Computed values

[r2SCAN meta-GGA] ZnInAlO4 (space group R3m, No. 160), (11-20) surface, thickness t = 4.9 Å: ionization energy = 5.9 eV
[DFT (PBEsol)] KI, (001) thin film, around 10 angstroms thick, outermost potassium swapped out for rubidium: ionization energy = 5.5 eV